Calculated properties

r2SCAN gives Ti3ReAl2 (space group P-3m1) a shear modulus G of 65 GPa and a tensile modulus of 173 GPa.
r2SCAN gives ThTeS (space group Pnma) (elements: metals) a lowest antisite pair formation energy of 8.06 eV.